First-principles data

With r2SCAN+rVV10, we obtain for Ga/Ta-substituted TiO2 with the α-PbO2 crystal structure (2 Ti-site Ga and 2 Ti-site Ta per 8 f.u.) (lowest arrangement found, stress-free, space group Cc) (remark: not checked against measurements; the α-PbO2-type cell's phonons weren't tested) a mean Ga–X distance (X = bonded atom) of 1.977 Å, an effective number of neighbours coordinating gallium of 5.9, a mean Ti–X distance (X = bonded atom) of 1.939 Å, an effective number of neighbours coordinating titanium of 5.4, a mean Ta–X distance (X = bonded atom) of 1.972 Å and an effective number of neighbours coordinating tantalum of 5.7.